compound  symmetry  case  method  remark  result
amorphous Ga-Zn-O with Ga:Zn = 5:1  -  O atom (neighbours Ga at 1.83 Å (which has 4 O), Ga at 1.84 Å (5 O), Zn at 2.03 Å (5 O)), defect-free cell from quench 4, reconstructed into a lower-energy geometry, 1 eV spectral smearing, energy scale anchored to the experimental peak of ZnO  r²SCAN with half a core hole  not checked against measurements; a learned potential made the glass  absolute height of the 1st of 3 peaks in the oxygen K-edge absorption spectrum 1.03 Mb; O K-edge XAS peak cross-section (peak 2 of 3) 1.10 Mb; O K-edge XANES peak cross-section (peak 3 of 3) 1.16 Mb
amorphous SiO2 on β-Ga2O3(-201)  -  O atom (bonded to 3 Si at 1.77 to 1.79 Å; 4.8 Å from the defect's centre; 4.2 Å into the amorphous SiO2 from the interface) at an O vacancy (charge +2; 1.3 Å into the amorphous SiO2 from the interface) in a stack  HSE06 ΔSCF  atoms' shifts narrowly missed their lab check; one small model of the interface; includes a wider rearrangement of the stack; atoms move off their sites; includes this model's interface dipole  O 1s CLS vs. the mean O 1s line in pristine β-Ga<sub>2</sub>O<sub>3</sub> 4.14 eV
cubic diamond (C)  -  complex formed by a carbon self-interstitial and a magnesium substitutional (C<sub>i</sub>–Mg<sub>C</sub>), charge -1, C1 but nearly Cs symmetry, local vibrational mode: the 2nd highest of 2 found about its light atoms, mostly of atoms other than the defect's C  RPBE at r²SCAN's lattice  -  ν<sub>harm</sub> 1592 cm⁻¹
RuSi  #221  vacancy-assisted lithium migration, Ru-site substitutional–vacancy pair, vacancy also on the Ru site  r2SCAN  -  Bader charge on Li at the saddle point 0.84 e; μ(Li) at the transition state 0 Bohr magnetons; defect relaxation volume in the saddle-point configuration 3.3 Å^3; nearest lithium-silicon distance at the transition state 2.52 Å; nearest lithium-ruthenium distance at the transition state 2.82 Å